Computed values

At the r2SCAN + spin-orbit coupling level, Rb2NaZrOF5 (space group I4mm) shows a VB spin splitting of 0.00 meV and a conduction band spin-splitting energy of 0.00 meV.
According to r2SCAN+rVV10, Sn₄TeSe₄ (space group I4/m) has a N(EF) with SOC of 0.42 per eV per atom.
At the r²SCAN level, Sr(PF₆)F (space group P-1) shows a mean Bader basin volume V_Bader of Sr of 17.0 Å³, a mean Bader basin volume V_Bader of P of 2.1 Å³ and a mean Bader basin volume V_Bader of F of 14.0 Å³.
At the r²SCAN level, PdCu₂Zn₅ (space group I4/mmm) shows a reflectance at 450 nm of 55 %, a reflectance at 550 nm of 61 %, a reflectance at 633 nm of 74 % and a reflectance at 650 nm of 79 %.
According to r²SCAN, ScInGa₂ (space group P4/mmm) has a per-atom electron population of the occupied Ga(4s) states of 1.2, a band center ε_4s − EF of occupied Ga states of -6.21 eV, a per-atom electron population of the occupied Ga(4p) states of 2.1 and a band center ε_4p − EF of occupied Ga states of -3.54 eV.
According to r²SCAN, Rb₄NaCu₃F₁₂ (space group I4/mmm) has a net spin moment of 0.00 μB per atom.
At the r2SCAN+U level, K₂NpO₂Cl₄ (space group C2/m) shows a formation energy from the elements of -2.32 eV per atom.
At the r²SCAN level, Ca₃Rh (space group Pnma) shows a DOS(EF) of 0.53 per eV per atom.